Compound & Case & Method & Remark & Uncorrected vacancy formation energy referenced to N2 at 0 K [eV] \\
\hline
wurtzite Al0.67Sc0.33N(0001) thin-film capacitor with its top and bottom Mo(110) electrodes shorted together & 8 cation planes thick, ordered alloy with zigzag chains of the rarer cation, bcc Mo strained to fit the film, abrupt single-domain model, polarized from bottom to top, with one N vacancy in the layer of cation plane 6 from the bottom, one per 83 Å², neutral cell & PBEsol with a finer k-mesh on r²SCAN+rVV10 geometries & not checked against measurements & 4.17 \\